Simulation summary

## Nb4CdC2As (P-6m2)
PET-OMAD-S (machine-learned potential) results
bulk modulus B: 150 GPa